First-principles data

crystal  symmetry  case  theory  remark  result
Al2Ga2SbAs3  Pmm2  -  PET-OMat-S (machine-learned potential)  -  lowest zone-center optical phonon frequency (negative if imaginary) 55.60 cm⁻¹
Sn2GeSi  C2  -1.2% uniaxial strain along [100]  DFT-PBEsol  -  electronic density of states near the Fermi level (within about 0.2 eV) 0.020 states/eV per atom; total energy per atom referenced to zero strain 1.133 meV/atom; axial stress under uniaxial loading (tensile positive) -1.104 GPa
Sn2O3  C2/m  -  DFT (LDA)  -  formation energy -1.7 eV per atom
FeNiCu2  I-4m2  -  DFT-HSE06  -  lowest zone-center optical phonon frequency (negative if imaginary) 167.6 cm⁻¹
PtNiCu2  Pmm2  -  DFT-r2SCAN  -  electronic density of states near the Fermi level (within about 0.4 eV) 0.785 states/eV per atom; spin polarization around the Fermi energy -47.80 %; largest atomic spin magnetic moment 0.676 Bohr magnetons
Cu4As  I4/m  -  DFT (LDA)  -  volume 12 Å^3/atom
TiTe2Se  P21/m  -  vdW-DF3-opt2  doubtful: it includes the strain energy of another functional's geometry  mixing energy relative to TiSe3 and TiTe3 in the P21/m structure -23.79 meV/atom
Cd3Zn3S2Te4  P3m1  -  DFT-r2SCAN  -  volume 29 Å^3/atom
AuPbBi  F-43m  -  AM05  doubtful  electronic density of states near the Fermi level (within about 0.4 eV) 0.374 states/eV per atom
H2CdO2  Cm  -  evGW@r2SCAN  -  calculated minimum direct energy gap 4.656 eV
InGa2Al3P6  P3m1  -  DFT-PBEsol  -  volume 21 Å^3/atom
Be2Ge2P3Bi  C2  -  mBEEF  -  volume 19 Å^3/atom
InAl3PSb3  R3m  -  PET-OMAD-S+D3(BJ) (machine-learned potential)  -  volume 27 Å^3/atom
TiAl3-type VPt3  -  +0.75% [110] uniaxial strain  PET-OMat-S (machine-learned potential)  without LO-TO splitting  top zone-centre optical mode 175 cm⁻¹
GaNbO4  F-43m  -  DFT-PBEsol  -  lowest zone-center optical phonon frequency (negative if imaginary) 24.24 cm⁻¹; relative permittivity ε_r (electronic contribution, averaged over directions) 2.443; direction-averaged n(0) 1.563; birefringence n_∥ − n_⊥ relative to the optic axis 0.000
Sr2CaO3  P-3m1  -  DFT-r2SCAN  without LO-TO splitting  top zone-centre optical mode 478 cm⁻¹